Computed values

formula  symmetry  case  method  remark  result
hydroxylated m-ZrO$_{2}$(-111) with 4.5 × 10¹⁴ bridging OH/cm²  -  reaction C4H12NOSi* + H* → C4H13NOSi at a full inhibitor layer of bis(dimethylamino)dimethylsilane (bound by SiMe2(NMe2)2 + H* → SiC4H12N* + C2H7N; 2.3 per nm²), 1.33 nm² surface unit cell  transition-state theory on optB88-vdW//r2SCAN+rVV10  r2SCAN+rVV10 missed its lab check on layers' densities and losses  lg(r$_{net}$ / s⁻¹) per site, competing pathways excluded, T = 150 °C -7.7; lg(r$_{net}$ / s⁻¹) per site, competing pathways excluded, T = 250 °C -2.3; lg(r$_{net}$ / s⁻¹) per site, competing pathways excluded, T = 350 °C 1.4; lg(r$_{net}$ / s⁻¹) per site, competing pathways excluded, T = 450 °C 4.0
PhEt adsorbed on Mo(110)  -  PhEt: ethylbenzene  r2SCAN+rVV10//rev-vdW-DF2  the same calculation in rev-vdW-DF2 missed its lab check on binding energies  Gibbs free energy change on adsorption (harmonic) at 200 °C and 10 Pa -1.64 eV; Gibbs free energy change on adsorption (harmonic) at 300 °C and 10 Pa -1.35 eV; Gibbs free energy change on adsorption (harmonic) at 400 °C and 10 Pa -1.07 eV
MoO$_{2}$Cl$_{2}$ on OH/H-terminated Si(100)-(2×1), one of each per dimer, with the OH groups all on one side of the dimer row  -  not dissociated, surface concentration 0.85E14 cm-2  CCSD(T)-corrected RPA+rSE//r2SCAN+rVV10  not checked against measurements; at best metastable, as a reacted form is lower in r2SCAN+rVV10  E$_{ad}$ (negative values indicate attraction to the surface) -0.97 eV
molybdenum silicide (MoSi$_{2}$)  -  ledge along [3-31] on the (110)-oriented surface, C11b structure, unreconstructed, one layer high, from the vicinal (4 3 -3) surface with terraces 7.9 Å wide  RPBE on rescaled PBEsol geometries  the same calculation in r2SCAN+rVV10 missed its lab check  E$_{step}$ per period along the step 843 meV; E$_{step}$ per unit length 106.7 meV/Å
the reaction NbCp(CO)2* → Nb(CO)2* + (Cp)* on Si-terminated NbSi2(10-12)  -  -  harmonic transition-state theory on r2SCAN+rVV10//rev-vdW-DF2  the same calculation in rev-vdW-DF2 missed its lab check on barriers; a much lower path may exist; DFT didn't follow the whole path  lg(k$_{fwd}$/s⁻¹) at 200 °C -11.3; lg(k$_{fwd}$/s⁻¹) at 300 °C -6.7; lg(k$_{fwd}$/s⁻¹) at 400 °C -3.4; log10 of the reverse rate constant in s⁻¹ at 300 °C, per site at unit coverages 0.9
gas-phase ligand exchange Pt(MeCp)(CH3)3 + Si2H6 → PtH(MeCp)(CH3)2 + CH3SiH2SiH3  -  -  PW6B95-D3(BJ)//ωB97X-D3(BJ)  not checked against measurements; part of the path wasn't followed, so the barrier may be higher  enthalpy of activation at 298 K (singlet pathway, from separated reactants) 129.6 kJ mol⁻¹
F loss from SbOF$_{3}$⁺ to give SbOF$_{2}$⁺ in the gas phase  -  -  ωB97M-V//ωB97X-D3(BJ)  not checked against measurements; unsure, as CCSD(T) disagrees; a ground state's spin is unsure  dissociation energy D_0 3.14 eV
ReAl$_{12}$ intermetallic  Im-3, No. 204  r2SCAN-optimized geometry  r2SCAN + Boltzmann transport with a constant mean free path  this method missed its lab check  weak-field ordinary Hall coefficient at 295 K 9.25 ×10⁻¹⁰ m³/C
an isolated pair of neutral V and Rh atoms  -  lowest electronic state found, relative to the separate atoms  scalar-relativistic LDA  not checked against measurements  pair potential V(r) at r = 1.2 Å 30.97 eV; pair potential V(r) at r = 1.3 Å 14.91 eV; pair potential V(r) at r = 1.4 Å 5.259 eV; pair potential V(r) at r = 1.5 Å -0.367 eV; pair potential V(r) at r = 1.6 Å -3.521 eV; pair potential V(r) at r = 1.8 Å -5.888 eV
non-polar orthorhombic HfO$_{2}$ (space group Pbcn) doped with 6.25 cat.% Si  -  zero pressure, one Hf$_{30}$Si$_{2}$O$_{64}$ SQS  r2SCAN  not checked against measurements  relative energy with respect to the ferroelectric Pca2_1 phase -7.1 meV per formula unit
scission of surface-bound SiClCH3 into surface-bound CH3 and SiCl on the Co/Si termination of CoSi(100)  -  -  r2SCAN+rVV10//rev-vdW-DF2  the same calculation in rev-vdW-DF2 missed its lab check; the slab's lower magnetic state isn't used  reaction barrier measured from the adsorbed reactant 1.06 eV
gas-phase dissociative electron attachment e⁻ + InMe(OH) → In(OH)⁻ + CH3  -  -  B2GP-PLYP-D3(BJ)//ωB97X-D3(BJ)  not checked against measurements  reaction threshold energy from thermochemistry at 0 K 0.52 eV
clean Cu(111)  -  Al atom (bonded to 3 Cl, and to 3 Cu of the surface) of intact adsorbed AlCl3, coverage = 1.14/nm2  r2SCAN+rVV10  -  shortest Al-Cl bond distance 2.11 Å; maximum Al–Cl bond length 2.20 Å; minimum adsorbate–substrate bond length d(Al–Cu) 2.46 Å; maximum Al–Cu bond distance to the substrate 2.66 Å; z coordinate relative to the highest non-hydrogen atom of the slab without adsorbate 2.1 Å
surface reaction CH$_{3}$CH$_{2}$OH_ads → CH$_{3}$CHOH_ads + H_ads on Rh(111) with 6.0 × 10¹⁴ cm⁻² of preadsorbed Cl  -  1.01 nm² surface supercell  harmonic transition-state theory on optB88-vdW//rev-vdW-DF2  the same calculation in rev-vdW-DF2 missed its lab check on clean surfaces' barriers  lg(k$_{fwd}$/s⁻¹) at 200 °C 4.2; lg(k$_{fwd}$/s⁻¹) at 300 °C 5.5; lg(k$_{fwd}$/s⁻¹) at 400 °C 6.5; log10 of the reverse rate constant in s⁻¹ at 300 °C, per site at unit coverages 8.8
electron-induced ion-pair dissociation of gaseous SiCl$_{2}$(C$_{2}$H$_{4}$) into C$_{2}$H$_{4}$⁺ and SiCl$_{2}$⁻  -  -  B2GP-PLYP-D3(BJ)//ωB97X-D3(BJ)  not checked against measurements  reaction threshold energy from thermochemistry at 0 K 10.05 eV
gas-phase reaction MoOI4 → MoI4 + O  -  -  PBE0-D3(BJ)  not checked against measurements  ΔH$_{rxn}$ at 298 K 443.7 kJ mol⁻¹; entropy change of the reaction at 298 K and 1 bar 125 J/(mol K)